When a Ga dangling bond (backed by three N) with added SH near the interface of SiO2 on the polar faces of Al0.25Ga0.75N (0.6 Å into the Al0.25Ga0.75N from interface 1, the metal face, (0001), of Al0.25Ga0.75N against SiO2) is calculated with HISS (remark: one site in one model; the site was built around H, so may be tight; a lower structure may be missing; the passivant also bonds to other atoms; the passivant doesn't stay bonded at the defect; the defect moves or rebonds away from this site; not checked against measurements), the binding energy (positive if bound) relative to a free SH radical (Fermi level at the VBM of Al0.25Ga0.75N) is 2.32 eV.

When near-interface Ga dangling bond (N3 backbonds) + SH, Si3N4 on polar GaN (d = 0.6 Å into GaN, interface 1: Ga-polar GaN(0001)/Si3N4) is calculated with HISS (remark: one site in one model; the defect moves or rebonds away from this site; the site was built around H, so may be tight; a lower structure may be missing; the passivant also bonds to other atoms; a nearby site is lower; a lower state of another sort isn't counted; its depth differs with its charge; not checked against measurements), the binding energy (positive if bound) relative to a free SH radical (Fermi level at the CBM of GaN) is 1.21 eV.